A Ga atom (bonded to 4 O; 2.66 Å from the defect) at an O vacancy holding two H (charge 0; as two H on metals; the missing O was bonded to 1 In, 1 Ga and 1 Zn; nearest metals Zn at 2.1 Å, In at 2.1 Å, Zn at 2.7 Å, Ga at 3.0 Å and Ga at 3.1 Å) in a-InGaZnO$_4$ cooled at a rate of 3 × 10¹² K/s was studied in DFT (r2SCAN) (remark: such values missed their lab check; a learned potential made the glass), where its ⁷¹Ga QCC (C_Q) equals -18.9 MHz and its EFG asymmetry parameter η equals 0.19.